First-principles data

tetragonal MnCoPd₂Ni₈ (I4mm); DFT-LDA; net magnetization 0.85 μB per atom
tetragonal MnGe₄Se₅ (I4); optPBE-vdW; net magnetization 0.50 μB per atom
(10-10)-oriented D019 Fe₃Ga surface, 4.4 Å film; HSEsol; net magnetization 2.00 μB per atom
tetragonal Ni₄Cu₃ (I4/mmm); optB88-vdW; net magnetization 0.25 μB per atom
(111)-oriented cubic Rb₂RuI₆ surface (Fm-3m), 6.4 Å film; r2SCAN+rVV10; net magnetization 0.22 μB per atom
tetragonal TaRuO₄ (I4₁md); r²SCAN; net magnetization 0.17 μB per atom
(101)-oriented tetragonal Sm₂Ti₂O₅S₂ surface (I4/mmm), 11.2 Å film; GGA-PBEsol; net magnetization 0.91 μB per atom
UTi2O6 (C2/m), (110) surface, 3.4 Å film; GGA-PBEsol; net magnetization 0.22 μB per atom
(001)-oriented monoclinic CaFeGe₂O₆ surface (C2/c), 7.8 Å film; r²SCAN; net magnetization 0.40 μB per atom
(110)-oriented cubic MgFeRhPt surface (F-43m), 8.6 Å film; GGA-PBEsol; net magnetization 1.00 μB per atom
NaFeO6I (P312), (11-20) surface, 5.0 Å film; r2SCAN+rVV10; net magnetization 0.44 μB per atom
lacunar spinel V4GaSe8 (F-43m), (001) surface, 15.1 Å film; r²SCAN; net magnetization 0.49 μB per atom